DFT results

GGA-PBEsol run on orthorhombic Li1 Rb1 S2 Zn1 (F222) finished: atomic volume = 20.9 Å³ per atom
HSE run on Al5P2AsSb2 (Imm2), (100) surface, 8.2 Å film finished: calculated bandgap energy = 1.73 eV
HSE run on monoclinic ordered ZnS0.625Te0.375 (Cm), neutral Te vacancy (VTe) (site 2 of 3), 32-atom supercell, elemental reference states finished: formation enthalpy = 2.73 eV
r²SCAN run on tetragonal Ga7 Pd1 Y2 (P-4m2), neutral Y vacancy (VY), supercell size: 30 atoms finished: DOS near EF (about ±0.4 eV) = 0.289 states/eV per atom
MACE-MPA-0 (machine-learned potential) run on BaRuP (P4/nmm) finished: atomic volume = 27.0 Å³ per atom
r²SCAN run on tetragonal As1 Ga1 In2 P2(100) surface (I-4m2), d_slab = 8.2 Å finished: surface energy γ = 0.67 J/m²
PET-OMat-S (machine-learned potential) run on orthorhombic C1 Mo2 (Pnnm) finished: formation enthalpy = -0.19 eV atom⁻¹ [lab value: C1 Mo2 (phase not stated): formation enthalpy -45.56 kJ/mol, or -0.1574 eV/atom (298 K)]
MACE-MPA-0 (machine-learned potential) run on orthorhombic ordered Sc0.625In0.375N (Pmmm), neutral N vacancy (VN) (site 1 of 4), 32-atom supercell, elemental reference states finished: formation enthalpy = 1.16 eV